DFT results

[HSE06 on r2SCAN+rVV10 geometries] monolayer AlInSe2Te in the α-In2Se3 structure (bottom to top: Se-Al-Te-In-Se), the polar form is the one with its fourfold metal below, in the reversed form with its fourfold metal above, on the polar form's lattice (remark: not checked against measurements): valence band edge position EV relative to E_vac above the slab (at 0.13 of the path from Γ to M) = -5.070 eV, vacuum-aligned CBM at the Gamma point (top-side vacuum reference) = -3.869 eV
[r2SCAN molecular dynamics] SiC (carborundum) (F-43m, no. 216), PKA on the C sublattice, bonded to 4 Si, 184-atom cell at 0 K, kicked along [-0.2 -1 -0.57], 29° from pointing at a bonded neighbour, on a line that passes 0.9 Å from the Si atom 1.6 Å ahead, one trajectory after a recoil of 35.7 eV: instantaneous KE of the primary recoil (t = 2.35 fs) = 30.53 eV, instantaneous KE of the primary recoil (t = 3.31 fs) = 25.04 eV, instantaneous KE of the primary recoil (t = 4.84 fs) = 17.34 eV, instantaneous KE of the primary recoil (t = 7.31 fs) = 18.08 eV, instantaneous KE of the primary recoil (t = 10.6 fs) = 16.08 eV, instantaneous KE of the primary recoil (t = 16.37 fs) = 3.19 eV
[HSE06] O vacancy with added H near the amorphous Al2O3/amorphous InGa3Zn2O8 interface, 2.0 Å into the amorphous Al2O3 from interface 1 (remark: one site in one model; the defect moves or rebonds away from this site; an unsure charge correction; a lower structure may be missing; the passivant doesn't stay bonded at the defect; includes a wider rearrangement of the stack; not checked against measurements): passivation reaction energy referenced to H2 molecules, with the Fermi level at mid-gap of amorphous InGa3Zn2O8 (negative = exothermic) = -1.93 eV
[r2SCAN-D4//ωB97X-D3(BJ)] gas-phase dissociative ionization e⁻ + W(CO)5(PMe3) → W(CO)4(PMe3) + CO⁺ + 2 e⁻ (remark: not checked against measurements): thermodynamic energy threshold E_thr at 0 K = 15.97 eV
[ωB97X-D3(BJ)] reactant adduct in the vapor-phase protolysis step In(OH)2Cl + H2O → In(OH)3 + HCl, singlet: indium–chlorine distance for the bond that the reaction cleaves = 2.32 Å, MBO of the In–Cl bond that breaks in the reaction = 0.98, hydrogen–oxygen distance for the bond that the reaction cleaves = 0.97 Å, MBO of the H–O bond that breaks in the reaction = 0.94, In–O distance (bond formed in the reaction) = 2.30 Å, Mayer bond order of the new In–O bond made by the reaction = 0.36
[transition-state theory on r2SCAN+rVV10] Sc2O3 in the amorphous state, one H2 molecule (remark: not checked against measurements; a learned potential made the glass; for the intact gas, which may also react with the glass; uncertain by an order of magnitude or more; a real film may be far more permeable; in some cells the top is approximate, as no saddle converged, or a lower path may be missing): log10 of the permeation coefficient in mol/(m·s·Pa) (low-pressure limit, 25 °C, median of 5 cells) = -49.5, log10 of the permeation coefficient in mol/(m·s·Pa) (low-pressure limit, 200 °C, median of 5 cells) = -36.3, log10 of the permeation coefficient in mol/(m·s·Pa) (low-pressure limit, 400 °C, median of 5 cells) = -29.7
[HSE06 on r2SCAN geometries] a-InGaO (In:Ga = 1:2), O atom (bonded to 1 In and 2 Ga; 3.85 Å from the defect) at interstitial H (charge +1; as a hydroxyl; nearest metals Ga at 2.6 Å, Ga at 2.6 Å, Ga at 2.7 Å, Ga at 3.1 Å and In at 3.3 Å) (remark: such values missed their lab check; a learned potential made the glass; includes a lasting rearrangement of the glass): ¹⁷O quadrupole coupling C_Q (eQV_zz/h) = 6.05 MHz
[r2SCAN on HSE06 geometries] baddeleyite (zirconium(IV) oxide), Cl at the O position next to Ta at the Zr position, charge 0, spin 1, on the O site with 3 Zr at a mean 2.09 Å, about C1 symmetry, nucleus: Zr with 7 O at 2.05 to 2.28 Å, 3.19 Å from the atom with the most spin: spin-up minus spin-down electron count in the atom's Voronoi cell = 0.065 electrons